Computed values

According to r2SCAN, neutral C_{i} in CoRu3 (space group P-6m2) (Co-rich limit, 36-atom supercell) has a defect formation enthalpy ΔHf of 0.84 eV.
At the PET-OMat-S (machine-learned potential) level, neutral C_{Ni} in nickel carbodiimide (space group Cmcm) (supercell size: 32 atoms, reference: pure elements) shows a defect formation enthalpy ΔHf of 2.63 eV.
According to PBEsol, neutral Se_{S} (site 2 of 3) in Pb7S3Se4 (space group Cm) (supercell size: 42 atoms, reference: pure elements) has a defect formation enthalpy ΔHf of 0.06 eV.
At the rev-vdW-DF2 level, a neutral As-on-In antisite (site 6 of 7) in In7GaP3As5 (space group P1) (32-atom cell, from the pure elements) (remark: doubtful: it includes the strain energy of another functional's geometry) shows a defect formation enthalpy ΔHf of 1.60 eV.
According to rSCAN, a neutral O interstitial in TiTa5W6 (space group C2/m) (24-atom cell, from the pure elements) (remark: doubtful: it includes the strain energy of another functional's geometry) has a defect formation enthalpy ΔHf of -2.98 eV.
At the OFR2 level, neutral Bi_{i} in BiSr2F2 (space group I4/mmm) (supercell size: 25 atoms, reference: pure elements) (remark: doubtful: it includes the strain energy of another functional's geometry) shows a defect formation enthalpy ΔHf of 2.10 eV.
At the PET-OMat-S (machine-learned potential) level, a neutral Ge vacancy (site 3 of 9) in Sn7Ge9 (space group P3m1) (48-atom cell, Ge-rich) shows a defect formation enthalpy ΔHf of 1.49 eV.
According to SCAN+rVV10, a neutral O interstitial in Ga3PSb2 (space group R3) (24-atom cell, from the pure elements) (remark: doubtful: it includes the strain energy of another functional's geometry) has a defect formation enthalpy ΔHf of -2.32 eV.
At the r2SCAN level, neutral V_{Nb} in TiSi2NbC4 (space group P3m1) (supercell size: 32 atoms, reference: pure elements) shows a defect formation enthalpy ΔHf of 3.91 eV.
At the PET-MAD-S 1.6 (machine-learned potential) level, a neutral C vacancy (site 1 of 2) in Zr4VC2N3 (space group Imm2) (30-atom cell, from the pure elements) shows a defect formation enthalpy ΔHf of 1.29 eV.
According to HSE06, neutral V_{Cu} (site 2 of 2) in CuAu2 (space group P-62m) (Au-rich limit, 27-atom supercell) (remark: doubtful: it includes the strain energy of another functional's geometry) has a defect formation enthalpy ΔHf of 0.42 eV.
At the vdW-DF2 level, a neutral La vacancy (14-fold site) in La3Rh2In3 (space group P-1) (32-atom cell, from the pure elements) (remark: doubtful: it includes the strain energy of another functional's geometry) shows a defect formation enthalpy ΔHf of 1.04 eV.
At the PET-OMat-S (machine-learned potential) level, neutral V_{Mo} in AlCuRu4Mo2 (space group R-3m) (supercell size: 32 atoms, reference: pure elements) shows a defect formation enthalpy ΔHf of 2.61 eV.
At the r2SCAN+rVV10 level, a neutral Ni vacancy in LaPdNiSb2 (space group P4/nmm) (30-atom cell, from the pure elements) shows a defect formation enthalpy ΔHf of 0.68 eV.
According to r2SCAN+SOC, a neutral Cu interstitial in Ag3Cu (space group P4/nmm) (32-atom cell, Cu-rich) (remark: doubtful: it includes the strain energy of another functional's geometry) has a defect formation enthalpy ΔHf of 2.29 eV.
According to r2SCAN+D3(BJ), neutral Ti_{Ru} in ZnRhRuTi (space group P4mm) (supercell size: 32 atoms, reference: pure elements) has a defect formation enthalpy ΔHf of 0.36 eV.
At the HSE06 level, neutral Sb_{In} in ordered In0.25Ga0.75Sb (space group Pm) (supercell size: 32 atoms, reference: pure elements) (remark: doubtful: it includes the strain energy of another functional's geometry) shows a defect formation enthalpy ΔHf of 1.87 eV.
According to PBEsol, neutral V_{Nb} in NbZrHf2N4 (space group P4/mmm) (supercell size: 32 atoms, reference: pure elements) (remark: doubtful) has a defect formation enthalpy ΔHf of 1.05 eV.
At the PBEsol level, a neutral In vacancy in CoPdAu2In (space group P3m1) (30-atom cell, from the pure elements) shows a defect formation enthalpy ΔHf of 2.28 eV.
According to r2SCAN, a neutral Na interstitial in KNa2 (space group P63/mmc) (36-atom cell, K-rich) has a defect formation enthalpy ΔHf of 0.61 eV.
According to HSE06, a neutral Si-on-Ge antisite (3-fold site) in Pt3Pd3Ge2Si (space group P3) (27-atom cell, from the pure elements) (remark: doubtful: it includes the strain energy of another functional's geometry) has a defect formation enthalpy ΔHf of -0.55 eV.
At the HSE06 level, neutral V_{O} in BiCu2LaO2Te2 (space group P4mm) (supercell size: 32 atoms, reference: pure elements) (remark: doubtful: it includes the strain energy of another functional's geometry) shows a defect formation enthalpy ΔHf of 4.00 eV.
At the PET-OMat-S (machine-learned potential) level, neutral V_{Pd} (site 3 of 5) in Bi3Pd12Zr (space group P4/mmm) (supercell size: 32 atoms, reference: pure elements) shows a defect formation enthalpy ΔHf of 0.80 eV.
According to HSE06, a neutral S-on-Te antisite in In3GaTeS3 (space group Pm) (32-atom cell, from the pure elements) (remark: doubtful: it includes the strain energy of another functional's geometry) has a defect formation enthalpy ΔHf of -0.67 eV.
At the r2SCAN level, a neutral Ir vacancy (next to 9 Ir and 3 Rh) in Ir4Rh (space group R-3m) (35-atom cell, Rh-rich) shows a defect formation enthalpy ΔHf of 1.70 eV.
According to r2SCAN+SOC, neutral H_{i} in AlPtIr2Mo12 (space group Pmm2) (supercell size: 32 atoms, reference: pure elements) (remark: doubtful: it includes the strain energy of another functional's geometry) has a defect formation enthalpy ΔHf of 0.42 eV.
According to r2SCAN+rVV10, neutral V_{As} (site 1 of 3) in Al6PAs3Sb2 (space group P3m1) (supercell size: 48 atoms, reference: pure elements) (remark: doubtful: it includes the strain energy of another functional's geometry) has a defect formation enthalpy ΔHf of 4.10 eV.
At the r2SCAN level, neutral V_{Zn} (site 3 of 3) in Zn6S2Se3Te (space group P-4m2) (supercell size: 24 atoms, reference: pure elements) shows a defect formation enthalpy ΔHf of 3.90 eV.
At the PBEsol level, a neutral Fr vacancy in FrMnF3 (space group Pm-3m) (30-atom cell, from the pure elements) shows a defect formation enthalpy ΔHf of 3.67 eV.
At the r2SCAN level, neutral In_{Ga} (site 5 of 6) in Ga6InSb7 (space group Cm) (supercell size: 42 atoms, reference: pure elements) shows a defect formation enthalpy ΔHf of 0.06 eV.
According to LDA, neutral Sb_{In} (site 3 of 3) in ordered In0.6Al0.4As0.2Sb0.8 (space group Imm2) (supercell size: 30 atoms, reference: pure elements) (remark: doubtful: it includes the strain energy of another functional's geometry) has a defect formation enthalpy ΔHf of 1.44 eV.
According to r2SCAN, a neutral F interstitial in CdSbO3 (space group R3) (30-atom cell, from the pure elements) has a defect formation enthalpy ΔHf of -2.35 eV.